DFT results

DFT (PBEsol) predicts that tetragonal HfZrSi₂ [P4/mmm, tetragonal] has a volume of 18.8 Å³ per atom.